Simulation summary

RaCaMgP2 (Cmc21) | r²SCAN+rVV10 shifted to the HSE06 gap | refractive index at long wavelengths: 2.74 | electronic permittivity: 7.51 | refractive index at 589 nm: 3.20 | birefringence at long wavelengths: 0.068 | birefringence at 589 nm: 0.121 | onset of direct absorption at 1 per μm: 2.03 eV
ScZr3Al8 (R3m) | DFT-r2SCAN | plasma frequency: 2.01 eV | rms Fermi velocity: 2.40 ×10⁵ m/s | resistivity times mean free path: 33.0 ×10⁻¹⁶ Ω m² | lowest plasma frequency: 1.97 eV | highest plasma frequency: 2.09 eV | resistivity times mean free path along best axis: 32.0 ×10⁻¹⁶ Ω m²